## gas-phase dissociation AsH2(vinyl)⁺ → AsH(vinyl)⁺ + H
ωB97M-V//ωB97X-D3(BJ) results
remark: not checked against measurements
dissociation energy at 0 K: 2.22 eV

## gas-phase dissociation NEtMe⁺ (rearranged) → C2H5 + NMe⁺ (rearranged), parent molecule: ethylmethylaminyl radical
ωB97M-V//ωB97X-D3(BJ) results
remark: not checked against measurements
dissociation energy at 0 K: 5.47 eV

## gas-phase dissociation InMe(SMe)⁻ → In(SMe) + CH3⁻
ωB97M-V//ωB97X-D3(BJ) results
remark: not checked against measurements
dissociation energy at 0 K: 2.71 eV

## the gas-phase dissociation FeF(CO)⁻ → FeF⁻ + CO
ωB97M-V//ωB97X-D3(BJ) results
remark: not checked against measurements; spin-contaminated
dissociation energy at 0 K: 0.94 eV

## gas-phase dissociation GeMe2(CF3)⁺ → GeMe(CF3)⁺ + CH3
ωB97M-V//ωB97X-D3(BJ) results
remark: not checked against measurements
dissociation energy at 0 K: 3.66 eV

## the gas-phase dissociation Zr(OEt)⁻ → Zr + OEt⁻
ωB97M-V//ωB97X-D3(BJ) results
remark: not checked against measurements; an atom's spin-orbit lowering may be too small
dissociation energy at 0 K: 3.50 eV

## gas-phase fragmentation of MoHCl3⁺ to H⁺ and neutral MoCl3
ωB97M-V//ωB97X-D3(BJ) results
remark: not checked against measurements
dissociation energy at 0 K: 6.78 eV

## gas-phase fragmentation [Mo(C2H4)(CO)5]⁺ → [Mo(CO)5]⁺ + C2H4
ωB97M-V//ωB97X-D3(BJ) results
remark: not checked against measurements; far from the other functionals
dissociation energy at 0 K: 1.58 eV

## gas-phase dissociation AlMe(OtBu)⁻ → Al(OtBu) + CH3⁻
ωB97M-V//ωB97X-D3(BJ) results
remark: not checked against measurements
dissociation energy at 0 K: 2.31 eV

## gas-phase dissociation TaCl2(OEt)⁻ → TaCl(OEt) + Cl⁻
ωB97M-V//ωB97X-D3(BJ) results
remark: not checked against measurements; a ground state's spin is unsure; spin-contaminated
dissociation energy at 0 K: 1.85 eV

## gas-phase fragmentation [Ir(CO)(PF3)]⁺ → [Ir(CO)]⁺ + PF3
ωB97M-V//ωB97X-D3(BJ) results
remark: not checked against measurements; includes a large, rough spin-orbit shift
dissociation energy at 0 K: 2.07 eV

## gas-phase dissociation GaHMeCl⁻ → GaHMe + Cl⁻
ωB97M-V//ωB97X-D3(BJ) results
remark: not checked against measurements
dissociation energy at 0 K: 1.58 eV

## gas-phase fragmentation of the rearranged YI2(OH)⁺ cation to YI(OH)⁺ and atomic iodine
ωB97M-V//ωB97X-D3(BJ) results
remark: not checked against measurements
dissociation energy at 0 K: 1.21 eV

## removal of one neutral hydrogen atom from SiH2FI⁺ in vacuum to leave SiHFI⁺
ωB97M-V//ωB97X-D3(BJ) results
remark: not checked against measurements
dissociation energy at 0 K: 1.87 eV

## gas-phase dissociation TaEtCl4⁺ → TaCl4⁺ + C2H5
ωB97M-V//ωB97X-D3(BJ) results
remark: not checked against measurements
dissociation energy at 0 K: 0.69 eV

## loss of Cl⁻ from gaseous MnCl3⁻ to give MnCl2
ωB97M-V//ωB97X-D3(BJ) results
remark: not checked against measurements
dissociation energy at 0 K: 2.77 eV

## SeF⁺ → Se⁺ + F in the gas phase
ωB97M-V//ωB97X-D3(BJ) results
remark: not checked against measurements
dissociation energy at 0 K: 3.35 eV

## gas-phase dissociation BMe2(SMe)⁺ → BMe2 + SMe⁺
ωB97M-V//ωB97X-D3(BJ) results
remark: not checked against measurements
dissociation energy at 0 K: 4.84 eV

## gas-phase fragmentation [B(SiH3)Cl2]⁺ → [BCl2]⁺ + SiH3
ωB97M-V//ωB97X-D3(BJ) results
remark: not checked against measurements
dissociation energy at 0 K: 1.24 eV

## gas-phase dissociation Al(CH2Ph)Cl2⁺ → Al(CH2Ph)Cl⁺ (rearranged) + Cl
ωB97M-V//ωB97X-D3(BJ) results
remark: not checked against measurements
dissociation energy at 0 K: 3.19 eV

## gas-phase dissociation SiH(NsBu2)⁻ → SiH⁻ + NsBu2
ωB97M-V//ωB97X-D3(BJ) results
remark: not checked against measurements; more diffuse functions might bind the anion more
dissociation energy at 0 K: 2.94 eV

## the gas-phase dissociation BHI⁺ → BI⁺ + H
ωB97M-V//ωB97X-D3(BJ) results
remark: not checked against measurements
dissociation energy at 0 K: 4.91 eV

## loss of Cl⁻ from gaseous SnFCl2⁻ to give SnFCl
ωB97M-V//ωB97X-D3(BJ) results
remark: not checked against measurements
dissociation energy at 0 K: 2.24 eV

## gas-phase fragmentation of InI3⁺ to I⁺ and neutral InI2
ωB97M-V//ωB97X-D3(BJ) results
remark: not checked against measurements
dissociation energy at 0 K: 3.57 eV